Calculated properties

vdW-DF2 run on GaAlNAs [Cm], neutral Al_As defect (next to 1 Al and 3 Ga), 36-atom host supercell finished: D(E) averaged from about 0.4 eV below to about 0.4 eV above EF = 0.148 states/eV per atom
HSE06 run on fluorite-type NiSi₂, Zr_Ni defect, sublattice concentration 1/8 finished: D(E) averaged from about 0.4 eV below to about 0.4 eV above EF = 0.298 states/eV per atom
SOGGA run on strontium platinum gallium silicide (Sr₂Pt₄Ga₃Si) [C222] finished: D(E) averaged from about 0.4 eV below to about 0.4 eV above EF = 0.450 states/eV per atom
r2SCAN+SOC run on platinum nickel germanide (Pt₂Ni₁₂Ge₇) [P6̄] finished: D(E) averaged from about 0.4 eV below to about 0.4 eV above EF = 0.443 states/eV per atom
r2SCAN+SOC run on Au-Ag-In compound Au₃Ag₇In₂ [P3m1] finished: D(E) averaged from about 0.4 eV below to about 0.4 eV above EF = 0.310 states/eV per atom
r2SCAN run on zirconium rhodium silicide (Zr₂Rh₃Si) [R3̄m], Sn_Si defect, sublattice concentration 1/4 finished: D(E) averaged from about 0.4 eV below to about 0.4 eV above EF = 0.618 states/eV per atom
HSE06 run on Ti-Nb-W-Al compound TiNbWAl₅ [P4/mmm], Zn_Al defect (next to 6 Al, 2 Nb, 2 Ti and 2 W), sublattice concentration 1/20 finished: D(E) averaged from about 0.4 eV below to about 0.4 eV above EF = 0.357 states/eV per atom
SG4 run on Ti₃GeN₂ [P6₃/mmc], neutral V_Ge defect, 48-atom host supercell finished: D(E) averaged from about 0.4 eV below to about 0.4 eV above EF = 0.506 states/eV per atom
HSE06 run on tungsten mercury thallium fluoride (WHg₂TlF₆) [Immm], S_F defect (site 1 of 2), sublattice concentration 1/18 finished: D(E) averaged from about 0.4 eV below to about 0.4 eV above EF = 0.332 states/eV per atom
r2SCAN run on Yb-Pd-Ir compound Yb₂Pd₃Ir [R3̄m] (remark: doubtful: two programs disagree under PBEsol) finished: D(E) averaged from about 0.4 eV below to about 0.4 eV above EF = 0.458 states/eV per atom, ΔE_mix vs. Fd3̄m YbIr₂ and Fd3̄m YbPd₂ = 41.90 meV/atom
r2SCAN run on Ti-Ir-In compound Ti₂Ir₂In [P4/mbm], neutral V_Ti defect, 30-atom host supercell finished: D(E) averaged from about 0.4 eV below to about 0.4 eV above EF = 0.662 states/eV per atom
HSE06 run on cobalt aluminum silicide (Co₂AlSi₂) [P3̄m1], Pd_Co defect, sublattice concentration 1/12 finished: D(E) averaged from about 0.4 eV below to about 0.4 eV above EF = 0.204 states/eV per atom
HSE06+D3(BJ) run on Nb9BiS17 [R3m] finished: D(E) averaged from about 0.4 eV below to about 0.4 eV above EF = 0.356 states/eV per atom
r2SCAN run on Zr₅N₅O₂ [C2/m], neutral Cᵢ defect, 36-atom host supercell finished: D(E) averaged from about 0.4 eV below to about 0.4 eV above EF = 0.087 states/eV per atom
r2SCAN run on magnesium cadmium platinum silicide (MgCdPt₃Si) [R3m] (remark: doubtful: the average over energy may be far from the value at the Fermi level itself, and can even change the other way) finished: D(E) averaged from about 0.4 eV below to about 0.4 eV above EF = 0.245 states/eV per atom
HISS run on Nb-Cr-Ga compound Nb₆CrGa₂ [P31m], Ge_Ga defect, sublattice concentration 1/6 finished: D(E) averaged from about 0.4 eV below to about 0.4 eV above EF = 0.622 states/eV per atom
rSCAN run on 1T-NbTe₂, Bi_Nb defect, 25% Bi substitution finished: D(E) averaged from about 0.4 eV below to about 0.4 eV above EF = 0.549 states/eV per atom
PBEsol run on zirconium aluminum carbide (Zr₅AlC₂) [P6̄m2] finished: D(E) averaged from about 0.4 eV below to about 0.4 eV above EF = 0.588 states/eV per atom
r2SCAN run on Ta-Mo compound Ta₂Mo [C2/m], Fe_Mo defect, sublattice concentration 1/12 finished: D(E) averaged from about 0.4 eV below to about 0.4 eV above EF = 0.772 states/eV per atom
optPBE-vdW run on HfZr2Se3Te3 [P3m1], Bi substituting for Te (site 3 of 3), 1 in 12 finished: D(E) averaged from about 0.4 eV below to about 0.4 eV above EF = 0.299 states/eV per atom
PBEsol run on La2AgSi2 [P4/mbm], neutral B interstitial, 30-atom cell finished: D(E) averaged from about 0.4 eV below to about 0.4 eV above EF = 0.557 states/eV per atom
r2SCAN+rVV10 run on nickel zinc arsenide (NiZnAs) [F4̄3m], Al_Zn defect, sublattice concentration 1/8 finished: D(E) averaged from about 0.4 eV below to about 0.4 eV above EF = 0.391 states/eV per atom
PBEsol run on B2 VRu, Sn_V defect, sublattice concentration 1/16 (remark: doubtful) finished: D(E) averaged from about 0.4 eV below to about 0.4 eV above EF = 1.489 states/eV per atom
PBEsol run on Ti-Mn compound TiMn₂ [Fd3̄m], Fe_Mn defect, sublattice concentration 1/16 finished: D(E) averaged from about 0.4 eV below to about 0.4 eV above EF = 1.275 states/eV per atom, electron spin polarization in an energy window around EF = 11.30 %, M_tot per cell = 8.121 Bohr magnetons, maximum local spin moment = 1.118 Bohr magnetons
PBEsol run on W2MoCo3 [Pmm2], neutral Co vacancy (next to 6 Co, 1 Mo and 5 W), 36-atom cell finished: D(E) averaged from about 0.4 eV below to about 0.4 eV above EF = 1.158 states/eV per atom
WC run on VWIrRh5 [Amm2] finished: D(E) averaged from about 0.4 eV below to about 0.4 eV above EF = 0.676 states/eV per atom
OFR2 run on Ca-Pt-Pd compound Ca₂PtPd [P4/mmm], Ag_Pd defect, sublattice concentration 1/8 finished: D(E) averaged from about 0.4 eV below to about 0.4 eV above EF = 0.278 states/eV per atom
HISS run on calcium copper oxide (CaCuO₂) [Cmcm], neutral V_Ca defect, 32-atom host supercell finished: D(E) averaged from about 0.4 eV below to about 0.4 eV above EF = 0.126 states/eV per atom
HSE06 run on La-Pt compound La₄Pt [I4/m], neutral V_La defect, 25-atom host supercell finished: D(E) averaged from about 0.4 eV below to about 0.4 eV above EF = 1.009 states/eV per atom
HSEsol run on titanium indium nitride (Ti₆In₂N) [P4/mmm], Sn_In defect, sublattice concentration 1/8 finished: D(E) averaged from about 0.4 eV below to about 0.4 eV above EF = 0.788 states/eV per atom
PBEsol run on lanthanum copper oxide (LaCu₂O₄) [I4₁/a], neutral V_La defect, 28-atom host supercell finished: D(E) averaged from about 0.4 eV below to about 0.4 eV above EF = 0.342 states/eV per atom, electron spin polarization in an energy window around EF = 2.82 %, M_tot per cell = 0.268 Bohr magnetons, maximum local spin moment = 0.029 Bohr magnetons
BEEF-vdW run on Mo-Al compound MoAl₁₂ [Im3̄], Ti_Al defect, 4.17% Ti substitution finished: D(E) averaged from about 0.4 eV below to about 0.4 eV above EF = 0.411 states/eV per atom